Computed values

Q: What does r2SCAN give for the (100) face of Ge1 O8 P2 Pb1 in C2/c, monoclinic (terminated by half a layer of Pb, with O beneath)?
A: The change in distance of the outermost Pb atoms from the slab midplane on relaxation is -0.38 angstrom.

Task: estimate the r2SCAN result for the (011) face of Ga1 Ir1 Ru1 Y2 in Imm2, orthorhombic (terminated by half a layer of Ga, with Ru beneath).
Answer: electron work function 3.8 eV

Q: What does r2SCAN give for the point defect Va<sub>Pd</sub><sup>0</sup> in As4 Ca3 Pd4 in Immm, orthorhombic (under Pd-rich conditions, 4i site with fractional coordinates 0, 0, 0.25)?
A: The formation energy without structural relaxation is 1.08 eV and the change in net magnetic moment is 0.0 μB.

Task: estimate the PBE0 result for the (S<sub>O</sub> + Va<sub>Ga</sub>) complex in β-Ga<sub>2</sub>O<sub>3</sub> (remark: S_O–v_Ga can rearrange into a lower defect).
Answer: (0/−1) CTL above the VBM 3.33 eV and (−1/−3) CTL above the VBM 3.44 eV